Calculated properties

| crystal | symmetry | system | theory | remark | result |
|---|---|---|---|---|---|
| Br-doped cubic ZnS (F-43m) with 3.12% of the S sites substituted (8.0×10²⁰ cm⁻³) | - | periodic dopants in charge state q = 0, undoped lattice parameters from r2SCAN, w/o SOC | r²SCAN | not checked against measurements | Fermi energy referenced to the CBM (RBA, dopant-free host, same electron density) 1.010 eV; DOS at the Fermi level in the rigid-band approximation (undoped host, same electron density) 2.2e+21 per eV per cm³ |
| O₃ on clean monoclinic ZrO₂(001) | - | molecular adsorbate, areal density 0.93 nm⁻² | r2SCAN+rVV10 | the surface is metastable, as it has a lower form; at best metastable, as a reacted form is lower in r2SCAN+rVV10; a bond of the surface opens | distortion energy of the surface on adsorption 1.92 eV; distortion energy of the adsorbate, E_dist,ads 1.15 eV; interaction energy of the deformed adsorbate and surface -4.85 eV; E_ads,nl (nonlocal dispersion part of the adsorption energy) -0.25 eV; ΔZPVE upon adsorption 0.05 eV; highest harmonic wavenumber of the adsorbate 958 cm^-1 |
| H_i in the interfacial region of GeO₂ on Ge(110) | - | d = 5.6 Å from interface 2 into a-GeO₂, bonding: 1 O (q = +1), 1 O (q = -1) | HISS | one site in one model; its rebonding leaves an atom further out short of a bond; the H stays a proton, with its electrons on the stack's own atoms; the same calculation in HSE06 missed its lab check | thermodynamic transition level ε(+1/-1) relative to the Ge valence band maximum 0.80 eV |
| V_Ga + H near the Si₃N₄/Al₀.₂₅Ga₀.₇₅N interface (polar faces) | - | interface 1: metal-face Al₀.₂₅Ga₀.₇₅N(0001)/Si₃N₄, 3.2 Å into Al₀.₂₅Ga₀.₇₅N | HSE | one site in one model; a metastable level; the defect moves or rebonds away from this site; includes a wider rearrangement of the stack; this method missed its lab check | E_t − E_v (+4/+3), Al₀.₂₅Ga₀.₇₅N 0.81 eV; E_t − E_v (+3/+2), Al₀.₂₅Ga₀.₇₅N 0.59 eV |
| RuSi | Pm-3m | in biaxial tension in (110), equal strains in the plane, free along its normal | r²SCAN | run without spin, though a magnetic state lies lower at the highest stress; past the first instability in r2SCAN | d_min(Si–Si) at peak stress (neighbor pairs of the unstrained lattice) 2.96 angstrom; d_max(Si–Si) at peak stress over the neighbour pairs of the undeformed lattice 3.26 angstrom |
| a regular Hf-O bond near the interface of HfO2 on GaAs(110) | - | 1.8 Å into the amorphous HfO2 from interface 1, the upper (110) face of GaAs against HfO2, total charge 0, reaction: Hf-O + H2 → Hf-H + H-O | HSE | one path at one site in one model; the products have a lower arrangement; not checked against measurements | energy of the reaction-path end point relative to the neutral site and H₂ at infinite separation 1.30 eV |
| metal-insulator-metal stack (amorphous Al₂O₃, TiN(001) electrodes) | - | O atom (bonded to 3 Al at 1.73 to 1.82 Å; 2.6 Å from the defect's centre; 3.7 Å into the amorphous Al2O3 from the electrode's outer plane) at N on O's site (2.1 Å into the amorphous Al2O3 from the electrode's outer plane) in a stack | PBEsol ΔSCF on r2SCAN geometries | atoms' shifts narrowly missed their lab check; one small model of the interface; the stack has a lower, rebuilt form | O 1s chemical shift relative to the same atom in the absence of the defect -0.41 eV; O 1s core-level shift in the initial-state approximation, with respect to the same atom in the absence of the defect -0.39 eV; screening part of the defect-induced O 1s core-level shift (same atom, with vs. without the defect) -0.02 eV |
| amorphous In-Ga-Zn oxide (In:Ga:Zn = 2:3:1) | - | Ga atom (bonded to 4 O; 3.59 Å from the defect) at interstitial H (charge -1; as H on metal; nearest metals Ga at 1.6 Å, In at 1.9 Å, Ga at 2.9 Å, In at 3.3 Å and Ga at 3.4 Å) | LAK on r2SCAN geometries | such values missed their lab check; a learned potential made the glass; usually not the lowest form at this charge; includes a lasting rearrangement of the glass | NQCC C_Q for Ga-71 17.2 MHz |
| InGaZnO4 (R3m) with W on 4% of the Zn sites (4.9×10²⁰ cm⁻³) | - | crystal with Ga and Zn in separate layers, periodic array of neutral dopants, at the undoped r2SCAN lattice, site symmetry 3m, no spin-orbit coupling | TASK on r2SCAN geometries | not checked against measurements | Fermi-surface band velocity as a fraction of the undoped band's, corrected for folding by the dopant superlattice 1.02; fraction of spectral weight remaining in the unfolded band at the Fermi surface (FS) 96 %; W-projected weight of the band at E_F 0.3 %; percentage contribution of the replaced atom to the undoped band at the Fermi level 0.3 % |
| inward migration of F at the Al₃Ti(110) surface with Al termination | - | initial state: most stable subsurface site down to 2.15 Å, final state: most stable site 2.15–5 Å deep, moving atom: the most weakly adsorbed of 4 F per cell (5.7 nm⁻²), others remain adsorbed | rev-vdW-DF2 | not checked against measurements; not the effective barrier, as the route passes a lower minimum that would trap the atom | E_TS − E_IS without zero-point energy 0.83 eV |
| single O atom inserted into amorphous Ni₆₀Nb₄₀ | - | average over simulation cells, zero-point energy not included | r²SCAN | not checked against measurements; a most stable site has a host atom moved to another place, and a lower one may have been missed; a learned potential made the glass | lowest site solution energy per atom referenced to gaseous O₂ in its triplet state -3.61 eV |
| zinc-blende indium phosphide | F4̄3m, #216 | substitutional beryllium impurity at the indium site adjacent to phosphorus on the indium site, charge +1, Cs symmetry, local vibrational mode: the 13th highest of 14 found about its light atoms, in a phonon gap | r²SCAN | its lab check passed, but had no case like this; further local modes may be missing; the cell may be too small | ν_harm 190 cm^-1 |
| amorphous InGaO_x (In/Ga = 2/1) | - | O atom (bonded to 3 In and 2 Ga; 3.26 Å from the defect) at an O vacancy holding one H (charge -1; as H on metal; the missing O was bonded to 2 In and 2 Ga; nearest metals In at 1.9 Å, Ga at 1.9 Å, Ga at 2.1 Å, In at 2.6 Å and Ga at 3.5 Å) | HSE06 on r2SCAN geometries | such values missed their lab check; a learned potential made the glass; metals trap two of the electrons, and in HSE06 such forms are almost never as stable as charge +1 | ¹⁷O NMR quadrupolar coupling parameter C_Q 2.15 MHz |
| Al(2,4-pentanedionato)(CH₃)₂ adsorbed on the (111) face of Mo | - | acac: acetylacetonate | optB88-vdW//rev-vdW-DF2 | the same calculation in rev-vdW-DF2 missed its lab check on binding energies | free energy of adsorption with harmonic vibrational contributions at 200 °C and 10 Pa -1.72 eV; free energy of adsorption with harmonic vibrational contributions at 300 °C and 10 Pa -1.38 eV; free energy of adsorption with harmonic vibrational contributions at 400 °C and 10 Pa -1.05 eV |
| α-calcium fluoride | - | substitutional lanthanum impurity at the calcium site adjacent to a native fluorine interstitial, most stable geometry for each charge state | HSE | the supercell may bias an open shell's anisotropy; not checked against measurements | ε(+1/0) − E_VBM at ΔV/V = -1.5% (hydrostatic) 1.219 eV; ε(+1/0) − E_VBM at ΔV/V = +1.5% (hydrostatic) 1.258 eV; charge transition level ε(+1/0) relative to the VBM at -2% biaxial strain in the (001) plane, most favorable defect orientation 1.129 eV; charge transition level ε(+1/0) relative to the VBM at +2% biaxial strain in the (001) plane, most favorable defect orientation 1.155 eV; ε(+1/0) − E_VBM for the lowest-energy orientation under [110] uniaxial stress at -1% strain 1.240 eV; ε(+1/0) − E_VBM for the lowest-energy orientation under [110] uniaxial stress at +1% strain 1.243 eV |
| OsAl | Pm-3m | dissolved Cd, rich limits set by the pure elements or spontaneous vacancies, ignoring other compounds | PBEsol on r2SCAN geometries | the same calculation in r2SCAN missed its lab check; this route is in doubt | Q (V_Os mechanism, equilibrium, Os-rich, from the most stable site) 4.27 eV; Q (V_Al mechanism, equilibrium, Os-rich, from the most stable site) 7.16 eV; Q (V_Os mechanism, equilibrium, Al-rich, from the most stable site) 3.57 eV; Q (V_Al mechanism, equilibrium, Al-rich, from the most stable site) 9.28 eV |
| Ge₄Se₃S | P1̄, #2 | substitutional phosphorus impurity at the sulfur site, atomically ordered alloy | DD-RSH-CAM | this method missed its lab check | most positive thermodynamically stable charge state 0.00 e; lowest stable charge state q -1 e |
| fluorinated α-Al₂O₃(0001) with 10.2 F/nm² | - | ligand transfer F* + B(CH3)3 → CH3* + BF(CH3)2, which hands CH3 to a top Al atom (originally bonded to 2 O and 2 F), surface unit cell of 1.37 nm² | r2SCAN+rVV10 | the starting site has a lower form | C-Al separation at the saddle point (bond formed in the reaction) 1.98 angstrom; B-F separation at the saddle point (bond formed in the reaction) 1.51 angstrom; B-C separation at the saddle point (bond broken in the reaction) 2.25 angstrom; F-Al separation at the saddle point (bond broken in the reaction) 1.81 angstrom; lower limit of the imaginary vibrational frequency at the transition state 195 cm^-1 |
| (001) face of monoclinic HfO₂, reconstructed while bare and then modified by replacing O with 2 F at 11.4 per nm² | - | recoil ejection of HfF from the surface, kick along the outward surface normal applied to HfF as a unit, bridging ligands included, 3 Hf-O, 3 Hf-F and 1 F-Hf surface bonds, Hf 1.41 Å beneath the topmost atom, 1.06 nm² supercell, T = 0 K | r2SCAN molecular dynamics | not checked against measurements | outward E_kin of HfF₄ after escape (estimate for 32.31 eV recoil) 10.90 eV |
| reaction H2* → 2 H* on Si-terminated Mo3Si(110) precovered with 17.7 H per nm² | - | 1.35 nm² surface supercell | RPBE//rev-vdW-DF2 | not checked against measurements; an adsorbed state may be short-lived; the layer rearranges into a higher form than its reference, and a lower one may exist; the search may have missed a lower arrangement of the layer | Δ_rE for separately adsorbed species 0.25 eV |
| ruthenium aluminide | Pm3̄m, #221 | substitutional chromium impurity at the aluminum site | r²SCAN | - | QTAIM atomic charge q(Cr) 0.88 e; atomic magnetic moment of chromium 0 μB; shortest chromium-ruthenium distance 2.54 angstrom; shortest chromium-aluminum distance 3.00 angstrom |
| the product complex of the gas-phase ligand exchange Rh(hfac)(CO)2 + AlCl3 → RhCl(CO)2 + Al(hfac)Cl2 | - | singlet; hfac: hexafluoroacetylacetonate | ωB97X-D3(BJ) | - | Rh–O separation for the bond that undergoes scission in the reaction 4.66 angstrom; Mayer bond order for the rhodium–oxygen bond that undergoes cleavage in the reaction 0.00; Al–Cl separation for the bond that undergoes scission in the reaction 2.31 angstrom; Mayer bond order for the aluminum–chlorine bond that undergoes cleavage in the reaction 0.64; separation of the rhodium and chlorine atoms between which the reaction forms a bond 2.36 angstrom; Rh-Cl MBO (bond formed on reaction) 0.54 |
| indium gallium zinc oxide | R3m, #160 | substitutional phosphorus impurity at the indium site, ordered model, q = +2, n_def = 1×10²⁰ cm⁻³, without phonon-carrier scattering | r2SCAN + T-matrix and Boltzmann transport | this method missed its lab check on dopants that give free carriers; the defect's scattering is probably a little low; the real, disordered material conducts heat much less well | mean phonon-defect scattering rate at 0.5 THz (force-constant perturbation only) 0.033 ns⁻¹; mean phonon-defect scattering rate at 1 THz (force-constant perturbation only) 0.54 ns⁻¹; mean phonon-defect scattering rate at 1.5 THz (force-constant perturbation only) 2.8 ns⁻¹; mean phonon-defect scattering rate at 2 THz (force-constant perturbation only) 12 ns⁻¹ |
| gaseous MoO2ClI | - | name: chloroiododioxomolybdenum | binary-encounter-Bethe (BEB) theory on G0W0 levels//ωB97X-D3(BJ) | not checked against measurements | Maxwell-averaged electron ionisation rate coefficient ⟨σv⟩ at T_e = 2 eV 3.3e-16 m³/s; Maxwell-averaged electron ionisation rate coefficient ⟨σv⟩ at T_e = 3 eV 3e-15 m³/s; Maxwell-averaged electron ionisation rate coefficient ⟨σv⟩ at T_e = 5 eV 2e-14 m³/s; Maxwell-averaged electron ionisation rate coefficient ⟨σv⟩ at T_e = 10 eV 1.1e-13 m³/s |
| ferroelectric Pca2_1 HfO₂(001) film sandwiched between Ti-terminated TiN(111) electrodes under short-circuit conditions | - | 8 cation planes thick, rock-salt TiN strained to fit the film, abrupt single-domain model, polarization counted from cubic fluorite, with 1 O removed for each outermost cation at its top interface | spin-polarized r2SCAN+rVV10 on geometries relaxed without spin | not checked against measurements; an energy is sensitive to spin | energy difference between polarization states (up minus down) -0.08 J m⁻² |
| Si₃N₄ on polar-face GaN | - | N atom (bonded to 3 Ga at 1.81 to 1.89 Å; 2.7 Å from the defect's centre; 1.2 Å into the GaN from the interface at the N face (000-1) of GaN) at an N vacancy (charge +3; 3.3 Å into the GaN from the interface at the N face (000-1) of GaN) in a stack | HSE06 ΔSCF | atoms' shifts narrowly missed their lab check; one small model of the interface | N 1s chemical shift relative to the same atom in the absence of the defect 1.64 eV |
| Ge–N bond cleavage in GeF₃-NHGe(OH)₃ (a cluster model of an oxidized germanium nitride surface) by H₃PO₄ in aqueous solution | - | explicit solvation by 3 further H2O, 1 mol dm⁻³ etchant, by an associative mechanism | PBE0-D3(BJ)/SMD//B3LYP-D4 | this method missed its lab check; the change with temperature is unreliable | log10 of the per-bond transition state theory rate in s⁻¹ at 80 °C in 1 M etchant 3.7; log10 of the per-bond transition state theory rate in s⁻¹ at 160 °C in 1 M etchant 5.5 |
| molybdenum phosphide | P6̄m2, #187 | chlorine interstitial migration, Cl kick-out mechanism on the P sublattice, rate-limiting saddle for three-dimensional diffusion, 3 P and 4 Mo around Cl, host P relaxed off-site | r²SCAN | - | shortest chlorine-phosphorus distance 2.11 angstrom; shortest chlorine-molybdenum distance 2.18 angstrom; d(Cl–V_P) with the vacancy at the nearest ideal P site 1.51 angstrom; site-to-site distance d for the Cl jump 2.29 angstrom |
| ZrO₂:La (Pca2₁, 6.25% cation-site substitution, 1.56% of O sites vacant for charge balance) | - | in-plane lattice fixed to the polar phase's (001) plane at +1% biaxial strain, most stable orientation of this phase, one Zr₃₀La₂O₆₃ special quasirandom structure | r²SCAN | not checked against measurements | calculated band gap (counting any defect levels) 3.90 eV |
| amorphous In-Ga-Zn-O (In:Ga:Zn = 3:1:1) | - | In atom (with a share of the trapped electrons; neighbours O at 2.15, 2.17, 2.23, 2.32 and 2.33 Å; nearest metal Ga at 3.03 Å; 1.99 Å from the defect) at an O vacancy with one H 2.2 Å away (charge -1; as H on metal; the missing O was bonded to 4 In; the metals nearest to the vacant site are In at 1.8 Å, In at 2.0 Å, In at 2.4 Å, In at 2.6 Å and In at 3.7 Å) | r²SCAN | a learned potential made the glass; it may ionize in a larger cell; metals trap two of the electrons, and in HSE06 such forms are almost never as stable as charge +1 | n_s(defect) − n_s(no defect) within the same atom's sphere 0.07 |
| amorphous In-Ga-Zn-O (In:Ga:Zn = 2:1:3) | - | In atom (bonded to 6 O at 2.10 to 2.53 Å), quenched structure 7, no defects | r²SCAN | such values missed their lab check, which had only other elements; a learned potential made the glass | ¹¹⁵In quadrupole coupling C_Q (eQV_zz/h) 166 MHz; EFG tensor asymmetry 0.81 |
| reactant complex of the gas-phase abstraction Co(Me-amd)2 + OH → Co(CH3NC(CH3)NCH2)(Me-amd) + H2O | - | triplet; Me-amd: N,N'-dimethylacetamidinate | PW6B95-D3(BJ)//ωB97X-D3(BJ) (ωB97X-V for some structures) | not checked against measurements | enthalpy change from the free reactants at 298 K -181.5 kJ mol⁻¹ |